With r²SCAN+rVV10, we obtain for the (010) surface of ScCoTiSi2 in C2/m (3.9 Å film) a DOS near EF (about ±0.2 eV) of 0.968 states/eV per atom.

Calculations on Co2Cu5 in R-3m with r2SCAN yield a DOS near EF (about ±0.2 eV) of 0.399 states/eV per atom, a spin polarization near the Fermi level of -30.46 % and a highest spin moment of any atom of 1.892 μB.

Calculations on a two-dimensional structure of monoclinic Au2SbF8 in C2/m, #12 (2 layers thick) with SCAN+rVV10 yield a DOS near EF (about ±0.2 eV) of 0.048 states/eV per atom.

Calculations on a (11-20) slab of trigonal Nb2CuCS2 in P3m1, #156 (5.0-Å-thick slab) with HSEsol yield a DOS near EF (about ±0.2 eV) of 0.217 states/eV per atom.

With GAM, we obtain for a (10-10) slab of hexagonal ZrFeSb in P63mc, #186 (11.2-Å-thick slab) a DOS near EF (about ±0.2 eV) of 0.873 states/eV per atom, a spin polarization near the Fermi level of -50.04 % and a highest spin moment of any atom of 2.965 μB.

Calculations on a (110) slab of cubic Sr2MgZn in Fm-3m, #225 (5.6-Å-thick slab) with r²SCAN+D3(BJ)-ATM (remark: doubtful) yield a DOS near EF (about ±0.2 eV) of 0.710 states/eV per atom.

Calculations on hexagonal LaC8 in P6/mmm, #191 with r²SCAN+SOC yield a DOS near EF (about ±0.2 eV) of 0.187 states/eV per atom.

Calculations on the (100) surface of CaRuBN in P4/nmm (3.6 Å film) with r2SCAN yield a DOS near EF (about ±0.2 eV) of 1.002 states/eV per atom.

Calculations on ScGeTe in P4/nmm with LDA yield a DOS near EF (about ±0.2 eV) of 0.489 states/eV per atom.

Calculations on tetragonal Mg5Au4Ge in P4/mmm, #123 with r²SCAN+SOC yield a DOS near EF (about ±0.2 eV) of 0.266 states/eV per atom.

With MGGAC, we obtain for the (001) surface of Zr4NbC4 in I4/m (9.3 Å film) a DOS near EF (about ±0.2 eV) of 0.428 states/eV per atom.

Calculations on a (100)-oriented slab of MgAgCu2 (approximately 10 Å in thickness, {110}-oriented in the parent tetragonal frame, palladium in place of the outermost silver) with HSE06 (remark: doubtful) yield a DOS near EF (about ±0.2 eV) of 0.271 states/eV per atom.

With r²SCAN+D3(BJ), we obtain for a two-dimensional structure of monoclinic TaSnS4 in C2/m, #12 (5 layers thick) a DOS near EF (about ±0.2 eV) of 0.391 states/eV per atom.

With mBEEF, we obtain for rhombohedral Ag2Cu4Al in R3m, #160 a DOS near EF (about ±0.2 eV) of 0.290 states/eV per atom.

With PBEsol, we obtain for tetragonal V5W4Cr in P4/mmm, #123 a DOS near EF (about ±0.2 eV) of 0.835 states/eV per atom.

Calculations on 1T-TiSSe with LDA (remark: doubtful: the k-mesh, or the interpolation on it, may be too coarse) yield a DOS near EF (about ±0.2 eV) of 0.266 states/eV per atom.

Calculations on a sheet of Sn2Se3 in R-3m (3 layers) with rVV10 yield a DOS near EF (about ±0.2 eV) of 0.489 states/eV per atom.

Calculations on a (100) slab of tetragonal PdCuIn4 in I422, #97 (13.2-Å-thick slab) with r²SCAN+SOC yield a DOS near EF (about ±0.2 eV) of 0.421 states/eV per atom.

With HSE06, we obtain for a (110) slab of monoclinic ZrTi3Nb3 in P21/m, #11 (7.7-Å-thick slab) a DOS near EF (about ±0.2 eV) of 0.857 states/eV per atom.

Calculations on Pt4Pd3Sb in I4/mmm with HSE12s yield a DOS near EF (about ±0.2 eV) of 0.745 states/eV per atom.

Calculations on the (010) surface of Zr2ZnSi in Amm2 (3.8 Å film) with rev-vdW-DF2 yield a DOS near EF (about ±0.2 eV) of 0.982 states/eV per atom.

With PBEsol, we obtain for tetragonal SrRuPF in P4/nmm, #129 a DOS near EF (about ±0.2 eV) of 0.294 states/eV per atom.

With TM, we obtain for V2MnPd6 in C2/m (remark: doubtful) a DOS near EF (about ±0.2 eV) of 0.937 states/eV per atom, a spin polarization near the Fermi level of -22.72 % and a highest spin moment of any atom of 3.787 μB.

With HSE06, we obtain for the (10-10) surface of FeAl6Ge2 in P-62m (17.5 Å film) a DOS near EF (about ±0.2 eV) of 0.186 states/eV per atom.

With r2SCAN, we obtain for a (010) slab of monoclinic SrZnSn2 in P21/m, #11 (9.0-Å-thick slab) (remark: doubtful) a DOS near EF (about ±0.2 eV) of 0.309 states/eV per atom.

With r2SCAN, we obtain for a (010) slab of monoclinic Cu2Ni3Sn2 in Cm, #8 (5.8-Å-thick slab) a DOS near EF (about ±0.2 eV) of 0.555 states/eV per atom.

With PBEsol, we obtain for rhombohedral IrRh2In4 in R-3m, #166 a DOS near EF (about ±0.2 eV) of 0.507 states/eV per atom, an isotropic shear modulus μ (Hill approximation) of 56.06 GPa, an aggregate Young's modulus Y (VRH) of 149.2 GPa, a c11 of 235.0 GPa, a c12 of 119.5 GPa and a c13 of 94.19 GPa.

Calculations on the (110) surface of AgZn4 in I4/m (13.0 Å film) with SCAN+rVV10 yield a DOS near EF (about ±0.2 eV) of 0.305 states/eV per atom.

Calculations on a (10-10) slab of hexagonal WRh5 in P-62m, #189 (8.1-Å-thick slab) with PBEsol yield a DOS near EF (about ±0.2 eV) of 1.487 states/eV per atom.

With r2SCAN, we obtain for the (11-20) surface of Li2UN2 in P-3m1 (5.2 Å film) a DOS near EF (about ±0.2 eV) of 0.342 states/eV per atom, a spin polarization near the Fermi level of 97.00 % and a highest spin moment of any atom of 1.159 μB.

Calculations on a (100) slab of tetragonal PdIn2 in I4/mcm, #140 (13.1-Å-thick slab) with WC yield a DOS near EF (about ±0.2 eV) of 0.415 states/eV per atom.

Calculations on a (110) slab of cubic VIrCuGa in F-43m, #216 (18.9-Å-thick slab) with BEEF-vdW yield a DOS near EF (about ±0.2 eV) of 0.522 states/eV per atom.